DFT results

BLYP run on ZrTiCo2As2 (space group P-4m2) finished: mean atomic volume = 16.4 A^3/atom
DFT (PBEsol) run on chromium tantalate (space group Cmmm), (001)-plane biaxial strain: -1% finished: magnetization M = 0.50 μB/atom